Computed values

* AlN in the amorphous state, reaction Al-N + H2O → Al-OH + H-N of one molecule with one Al-N bond, site: one bond selected for low TS energy, length: 2.04 Å, attacked Al neighbours: 4 N, leaving N neighbours: 4 Al, angles to the bond at N: 87°, 114°, 116°: r²SCAN+rVV10 (remark: a learned potential made the glass) ΔE<sub>ZPE</sub> (free gas + empty glass → pre-reactive complex) 0.12 eV, ZPE correction to the barrier measured from the separated reactants (free gas and empty glass) 0.09 eV
* Ir(111) (clean surface), surface Ir atom (bonded to 9 Ir, and to P of the adsorbate; 0.1 Å above the adsorbate-free surface's top heavy atom; one of 3 alike) beside reacted PCl3 (split into ClP (on Ir) and 2 × Cl (on Ir)), surface coverage 0.98 nm⁻²: r²SCAN ΔSCF on r²SCAN+rVV10 geometries (remark: its lab check passed, but had no case like this; other products may be lower) binding energy of the Ir 4f7/2 photoemission line (zero at the Fermi level, calibrated using one measured line) 60.54 eV, Ir 4f7/2 relative binding energy (substrate line set to zero) -0.27 eV, Ir 4f7/2 initial-state shift vs. the substrate line -0.38 eV, final-state component of the Ir 4f7/2 CLS (referenced to the substrate line) 0.11 eV
* ZrO<sub>2</sub>:Ge (Pca2₁, Ge on 9.38% of cation sites), zero stress, single Zr<sub>29</sub>Ge<sub>3</sub>O<sub>64</sub> SQS, single domain, axis 1 ∥ long axis, axis 3 ∥ P (fluorite reference): r2SCAN (remark: not checked against measurements; the polar phase is strongly distorted; uncertain, as one strain is very soft) piezoelectric modulus d<sub>33</sub> -5.0 pm/V, piezoelectric modulus d<sub>31</sub> -6.6 pm/V, piezoelectric modulus d<sub>32</sub> -3.6 pm/V, piezoelectric modulus d<sub>15</sub> -21.6 pm/V, piezoelectric modulus d<sub>24</sub> 27.6 pm/V
* gaseous AsMe2(NCO), name: (isocyanato)dimethylarsine: ωB97M-V without VV10//ωB97X-D3(BJ) total dipole moment 3.53 D
* one Ge atom filling a single Ta vacancy 4.0 Å beneath the Al-terminated (110) facet of Al<sub>3</sub>Ta, Ge shifts off the site during geometry optimization: rev-vdW-DF2 height h of Ge above the top atoms of the bare surface -2.90 Å, Ge displacement from the ideal lattice site 1.08 Å, minimum Ge–Al interatomic distance 2.62 Å, minimum Ge–Ta interatomic distance 3.12 Å, atoms-in-molecules (AIM) charge of germanium -1.32 e, maximum relaxation distance of any host atom 0.77 Å
* α-cristobalite SiO<sub>2</sub>(101) surface with 4.9 single silanol groups per nm², band of the bend of OH bonded to Ru and Si (one mode per cell) at the reacting site after the step O-H* + Ru(EtCp)(dmpd) → O-Ru(EtCp)* + Hdmpd (dmpd = 2,4-dimethylpentadienyl), supercell cross-section 1.6 nm²: PBEsol (remark: not checked against measurements; the product may have lower forms; rough, from few k-points) absolute IR intensity A per cell (E ∥ surface, both directions summed) 380 km/mol
* beta-WB (Cmcm), axes c < a < b: PBEsol + Boltzmann transport with electron-phonon scattering (remark: the same calculation in r2SCAN missed its lab check) electrical resistivity due to phonon scattering at 295 K, current along a 15.9 micro-ohm cm, b-axis phonon-limited resistivity at 295 K 12.1 micro-ohm cm, ρ<sub>ph</sub> along the c axis at 295 K 11.5 micro-ohm cm, phonon-limited ρ (295 K, from direction-averaged σ) 12.9 micro-ohm cm, carrier mean free path of the electrons at 295 K, as the ρλ product over the electron-phonon resistivity 5.42 nm
* the aqueous cleavage of the Si-N bond of Si(NH2)2F-NHSiH3 (a cluster model of silicon nitride) by OH⁻, no further explicit waters, etchant at 1 mol/L, associative path: LC-ωPBE-D3(BJ)/SMD//B3LYP-D4 (remark: this method missed its lab check; with so few waters the separated reactants lie too high, so the etchant seems too reactive) G(reactant complex) − G(separated reactants) at 25 °C 9.3 kJ/mol, free energy of the Si–O bond-forming transition state TS1 relative to the isolated reactants at 25 °C 39.0 kJ/mol, ΔG of the adduct intermediate with respect to the separate reactants at 25 °C -38.4 kJ/mol, relative Gibbs energy of TS2 (Si-N cleavage and H transfer, 25 °C, separated reactants = 0) 39.3 kJ/mol, Gibbs free energy of the product complex relative to the separated reactants at 25 °C -48.0 kJ/mol